Within RPBE//r2SCAN+rVV10, the reaction O-SiH2(NEt2)* + H2O2 → O-SiH2(OOH)* + HNEt2 (co-reactant's ligand exchange; following O-H* + SiH2(NEt2)2 → O-SiH2(NEt2)* + HNEt2; the grafted Si is bonded to one O of the surface) on α-cristobalite SiO2(101) with 4.9 single silanols per nm² (1.63 nm² cell) (remark: r2SCAN+rVV10 missed its lab check on barriers; other bonds change too) is found to have a barrier height ΔE‡ referenced to the adsorbed reactant state of 0.80 eV, a ΔETS (vs. separated reactants) of 0.50 eV, a reverse barrier from the adsorbed products of 1.15 eV and an overall Ea (max. rise from any state to a later state, incl. desorption) of 0.80 eV.
Within r2SCAN+rVV10, the etch step (*Si)2(*SiBr)SiBr + NH3(g) → (*Si)2(*SiBr)Si(NH2) + HBr(g) (NH3 replacing Br) on Si(100)-(2×1), with one Br on each dimer atom (1.18 nm² cell) (remark: this method missed its lab check on barriers) is found to have a ΔE‡ relative to the adsorbed reactants of 0.44 eV, a ΔETS vs. isolated reactants of 0.24 eV, an activation energy Ea of the reverse reaction from an intermediate of 0.21 eV and an overall Ea (max. rise from any state to a later one, incl. desorption) of 0.59 eV.
The etch step (*Ge)2GeF2 + F(g) → (*Ge)GeF3 + *Ge• (F• breaking the Ge-Ge back bond; once the site has reacted with 1 HF) on Ge(100)-(2×1), with one H on each dimer atom (1.28 nm² cell) was studied in r2SCAN+rVV10 (remark: this method missed its lab check on barriers; a barrierless path may exist; its electronic state is in doubt; semilocal DFT tends to lower or remove radicals' barriers; the saddle covers only part of the step; the saddle may be that of another motion), where its activation barrier relative to the initial state equals 0.19 eV, its ΔETS (relative to the separated reactants) equals -2.70 eV and its reverse reaction barrier with an intermediate as the initial state equals 0.56 eV.
Within r2SCAN+rVV10, the reaction N-SiH2Cl* + NH3 + NH3 → N-SiH2(NH2)* + NH3·HCl (co-reactant's ligand exchange; following N-H* + SiH2Cl2 → N-SiH2Cl* + HCl; the grafted Si is bonded to one NH of the surface) on β-Si3N4(0001) with 6.0 NH2 and 6.0 NH per nm² (1.50 nm² cell) (remark: this method missed its lab check on barriers) is found to have a forward reaction barrier from the adsorbed state of 0.34 eV, an energy of the transition state above the separated reactants of -0.32 eV and a reverse barrier from the adsorbed products of 0.31 eV.